DFT results

gas-phase reaction Ge(NEtMe)2 → Ge(NHMe)(NEtMe) + C2H4 | CCSD(T)//PBE0-D3(BJ) (remark: not checked against measurements) | enthalpy of reaction at 298 K: 67.1 kJ/mol
Pd in place of one Ti atom 4.7 Å below the Si-terminated C54-TiSi2(111) surface, axes a < b < c | r2SCAN+rVV10 on rescaled rev-vdW-DF2 geometries (remark: the same calculation in rev-vdW-DF2 missed its lab check on pure metals; the clean surface is partly reconstructed) | Pd-for-Ti substitution energy vs. solid palladium and titanium: 1.81 eV
H interstitial in amorphous InGaZnO4 (cooling rate 270 K/ps), site-averaged | HISS (remark: a learned potential made the glass; not checked against measurements; some of its traps are shallow in r2SCAN, and may ionise in a larger cell) | ΔE(hydride → OH beside 2 trapped e⁻, q = -1): -0.37 eV
the reaction Ru(tmm)(CO)3(g) → Ru(s) + 2 C2H2(g) + 3 CO(g) + H2(g), tmm: trimethylenemethane | rev-vdW-DF2 (remark: this method missed its lab check, putting depositions too far uphill) | E_elec(products) − E_elec(reactants): 6.99 eV | thermodynamic driving force as ΔG of reaction at 200 °C, each gas at 1 bar: 2.92 eV | thermodynamic driving force as ΔG of reaction at 300 °C, each gas at 1 bar: 2.18 eV | thermodynamic driving force as ΔG of reaction at 400 °C, each gas at 1 bar: 1.44 eV
BH3 on hydroxylated α-cristobalite SiO2(101) with 4.9 Q3 silanols per nm², molecular adsorbate, areal density 0.61 nm⁻² | RPBE-D3//r2SCAN+rVV10 (remark: the same calculation in r2SCAN+rVV10 missed its lab check; counts from the monomer, though the vapour can be largely dimers) | adsorption energy, negative when adsorption is favourable: -0.78 eV
Sc,Ta co-doped antipolar orthorhombic Pbca Hf0.5Zr0.5O2 with 6.25% Sc and 6.25% Ta on the cation sites, stress-free, Hf14Zr14Sc2Ta2O64 SQS supercell, one configuration | r2SCAN+rVV10 (remark: not checked against measurements) | smallest of the three pseudocubic lattice parameters: 4.998 Å | intermediate edge length of the pseudocubic cell: 5.055 Å | longest pseudocubic lattice constant: 5.226 Å
polar o-HfO2 co-doped on the cation sublattice with Al (6.25%) and V (6.25%), stress-free, Hf28Al2V2O64 SQS supercell, one configuration | r2SCAN+rVV10 | effective coordination number (ECN) of O: 3.1 | average first-shell bond length of O: 2.071 Å
Mo3Si film grown by thermal ALD from sequential Mo(PF3)6 and SiH3N(CH3)2 exposures, in that order, on Si-terminated Mo3Si(110), doses: 10 Pa for 2 s then 100 Pa for 10 s, with 5 s purges | a mean-field microkinetic model on optB88-vdW//rev-vdW-DF2 (worse than guessing on published processes) (remark: this model missed its lab check; saturation is unsure, as dense layers rebuild the surface; no growth of Mo3Si, with solid C favoured; that may be false, as this functional puts deposition too far uphill) | net Mo deposition per ALD cycle at 400 °C: 0.00 atoms/nm² | net Si deposition per ALD cycle at 400 °C: 0.00 atoms/nm²
hydroxylated monoclinic HfO2(-111), with 2.3 terminal OH and 2.3 bridging OH per nm², surface O atom (bonded to 2 H and Hf; donating an H bond to O; 0.2 Å above the adsorbate-free surface's top heavy atom) beside intact adsorbed Mo(CO)6, coverage 0.76 per nm² | r2SCAN on r2SCAN+rVV10 geometries (remark: a bond of the surface opens) | initial-state Bader charge of O (no core hole): -1.31 e | Bader atomic charge q(O) in the core-hole final state, hole charge counted: -0.90 e
amorphous Si3N4 with 4.3×10¹⁴ cm⁻² NH2 and 4.3×10¹⁴ cm⁻² NH, reaction Ge2H6 → Ge2H5* + H* (with the H going to the surface's N, opening one of the surface's Si-N bonds), simulation cell cross-section 1.16 nm² | rev-vdW-DF2//r2SCAN+rVV10 (remark: r2SCAN+rVV10 missed its lab check on barriers; its edge-sharing tetrahedra may be unusually reactive; one patch of a glass that a learned potential made; the slab has a lower form) | activation barrier from the adsorbed state: 0.72 eV | apparent barrier (transition state vs. separated reactants): 0.30 eV
sinoite (Si2N2O), (F_O + Va_N) complex, charge -1, spin 1/2, about C1 symmetry, nucleus: Si with 1 O at 1.64 Å, 2 N at 1.74 to 1.76 Å and 1 Si at 2.52 Å, 3.6 Å from the atom with the most spin | DD-PBE0 on HSE06 geometries | spin-up minus spin-down electron count in the atom's Voronoi cell: 0.092 electrons
gas-phase reaction GeMe2(OMe)2 → GeMe2(OMe) + OMe | CCSD(T)//PBE0-D3(BJ) (remark: not checked against measurements) | DH_298 (bond dissociation enthalpy): 405.2 kJ/mol
single W adatom on suspended single-layer 1H-MoS2 containing one S vacancy in its upper face, at 6% biaxial tension | RPBE on r2SCAN+rVV10 geometries (remark: the same calculation in r2SCAN+rVV10 missed its lab check) | adsorption energy at the most stable site, relative to the isolated atom (positive = bound): 5.72 eV | transition-state energy relative to the isolated atom, for passage through the sheet: -4.47 eV | energy relative to an adatom on the pristine sheet at its deepest site: -0.87 eV | energy of the penetration transition state referenced to the adatom on the pristine sheet: 0.38 eV
the fourth transition state in the aqueous cleavage of the Si-N bond of SiH(NH2)2-NHSiH3 (a cluster model of hydrogen-rich nitride or polysilazane) by water (helped by H3PO4), 3 further explicit waters, etchant at 1 mol/L, associative path; at this point: H transfer | ωB97M-V/SMD//B3LYP-D4 | Wiberg index of the scissile Si–N bond to the leaving group: 0.63 | q_IAO(central Si): 1.49 e | leaving N atom charge (IAO): -1.15 e
clean molybdenum (110) surface, reaction MoCp2H2 → MoH(C5H5)2* + H* (MoCp2H2 = bis(cyclopentadienyl)dihydridomolybdenum) at a full inhibitor layer of acetic acid (bound by AcOH → C2H3O* + O* + ½ H2; 3.9 per nm²), simulation cell cross-section 1.54 nm² | rev-vdW-DF2//r2SCAN+rVV10 (remark: not checked against measurements; a higher saddle may lie on the way; a spectator ligand has slipped on or left its metal) | apparent barrier (transition state vs. separated reactants): 0.17 eV | activation barrier from the adsorbed state: 0.14 eV | ETS(inhibited) − ETS(uninhibited), each at its best site: 3.08 eV
adsorbate-free Rh(111), surface Rh atom (bonded to H and 9 Rh, and to S of the adsorbate; 0.1 Å above the adsorbate-free surface's top heavy atom) beside reacted EtSH (split into C2H5S (on Rh) and H (on Rh)), θ = 1.01 nm⁻² | PBEsol ΔSCF on r2SCAN+rVV10 geometries (remark: its lab check passed, but had no case like this; other products may be lower) | BE(Rh 3d5/2) relative to the Fermi edge with single-line experimental calibration: 307.09 eV | Rh 3d5/2 core-level shift with respect to the substrate line: -0.13 eV
the reaction 3 Rh(acac)3(g) + 4 SiH3N(CH3)2(g) → Rh3Si4(s) + 4 CH3NCH2(g) + 9 CH3CCH(g) + 63/8 CH2CO(g) + 9/4 CO2(g) + 8 H2(g) + 45/8 H2O(g), acac: acetylacetonate | RPBE//rev-vdW-DF2 (remark: this method missed its lab check, putting depositions too far uphill) | E_elec(products) − E_elec(reactants): 21.33 eV | thermodynamic driving force as ΔG of reaction at 200 °C, each gas at 1 bar: -3.99 eV | thermodynamic driving force as ΔG of reaction at 300 °C, each gas at 1 bar: -8.62 eV | thermodynamic driving force as ΔG of reaction at 400 °C, each gas at 1 bar: -13.24 eV
ZrC (Fm-3m), Cu_i center | DFT (r2SCAN) (remark: not checked against measurements) | dissolution energy of Cu, referenced to bulk Cu: 4.82 eV
bare Ru(0001) versus methylated amorphous SiO2 (a model of SiOCH), with 2.8 Si-CH3 and 1.4 OH per nm², initial uptake of bis(cyclopentadienyl)ruthenium after the inhibitor 3-hexyne (100 Pa; a layer with a one-molecule gap in each cell wherever it stays), precursor at 10 Pa | transition-state theory on optB88-vdW//r2SCAN+rVV10 (no better than guessing on published processes) (remark: r2SCAN+rVV10 missed its lab check on sticking probabilities; first steps on ideal surfaces, not a film's selectivity; one patch of a glass that a learned potential made; the slab may have a lower form; this approach missed its lab check on selectivity; uptake on Ru(0001) is rough; uptake on SiOCH may be too low) | lg of the substrate-to-substrate uptake rate ratio, Ru(0001) divided by SiOCH, T = 150 °C: 6.5 | lg of the substrate-to-substrate uptake rate ratio, Ru(0001) divided by SiOCH, T = 250 °C: 4.3 | lg of the substrate-to-substrate uptake rate ratio, Ru(0001) divided by SiOCH, T = 350 °C: 3.0
zinc-blende SiGe, (Ga_Si + Va_Si) complex, alloy with ordered site occupancy, spin-only moment 1 μ_B at charge state 0, 0 μ_B at charge state -1 | HISS (remark: the same atoms are lower as another defect; the spin is unsure; may be a broken-symmetry spin state) | ΔQ in the one-dimensional configuration coordinate diagram (0/-1): 7.24 amu^½ Å | largest atomic displacement between the 0 and -1 charge states: 0.64 Å
Ge (Fd-3m), under equibiaxial tensile strain in the (100) plane, relaxed along the normal | DFT (r2SCAN) | smallest elastic wave modulus when biaxially strained by 14%: 8.3 GPa
two-atom system of uncharged Sc and Os in free space, lowest state found, referenced to the free atoms | scalar-relativistic MP2 (remark: not checked against measurements; lacks spin-orbit coupling, which matters here; less sure, as one determinant describes the pair poorly) | interatomic potential energy U(r) at r = 2 Å: -3.131 eV
rs-AlN with 8.33 cation% Gd, stress-free, Al44Gd4N48 SQS supercell, one configuration | DFT (LDA) (remark: the same calculation in r2SCAN+rVV10 missed its lab check) | total energy difference with respect to the wurtzite phase: 267.4 meV per formula unit
the gas-phase dissociative ionization e⁻ + SnCl2Br2 → SnClBr2 + Cl⁺ + 2 e⁻ | CCSD(T)//ωB97X-D3(BJ) (remark: not checked against measurements) | minimum energy thermochemically required for the reaction at 0 K: 16.43 eV